crystal, system, functional, remark, result
β-Si3N4, "vacancy on the N sublattice neighboring Ge at the Si position, N site in a shell of 3 Si, mean radius 1.74 Å, charge states -1 and -2 with net moments of 0 μB and 1 μB respectively, the -1 state being metastable", r²SCAN, such values missed their lab check, "E_rel (q = -1, from the q = -2 geometry) 1.00 eV; Huang–Rhys factor in charge state -1, starting from the geometry of charge state -2 21; effective phonon energy at charge -1, -1/-2 configuration coordinate 42 meV; E_rel (q = -2, from the q = -1 geometry) 0.92 eV; Huang–Rhys factor in charge state -2, starting from the geometry of charge state -1 20; effective phonon energy at charge -2, -1/-2 configuration coordinate 38 meV"
pseudomorphic V on Rh(110), -, PBEsol, the same calculation in r2SCAN+rVV10 missed its lab check on wetting, "formation energy per atom of monolayer 1 relative to the unstrained bulk metal (negative = wetting) -0.70 eV; formation energy per atom of monolayer 2 relative to the unstrained bulk metal 0.42 eV; formation energy per atom of monolayer 3 relative to the unstrained bulk metal -0.25 eV; Δγ for the first monolayer, bulk-metal reference -1.12 J m-2; energy cost per atom of placing the first monolayer in the second layer, with the substrate's top layer above it -0.42 eV"
the reaction CH3NC(CH3)O* + O* → CH3NC(CH2)O* + OH* on Ru(10-11), -, r²SCAN+rVV10//rev-vdW-DF2, not checked against measurements, ΔE_r (each adsorbed species calculated separately) 0.29 eV
clean Si(100)-p(2×2) surface with asymmetric dimers, "surface Si atom (bonded to 3 Si, and to Si of the adsorbate; 0.4 Å below the adsorbate-free surface's top heavy atom; one of 2 alike) beside intact adsorbed SiCl2, areal coverage of 0.85 per square nanometer", r²SCAN+rVV10, "at best metastable, as a reacted form is lower", shortest Si-Si bond distance 2.36 angstrom; largest bonded Si–Si distance 2.46 angstrom; silicon–silicon bond length to the adsorbed species 2.32 angstrom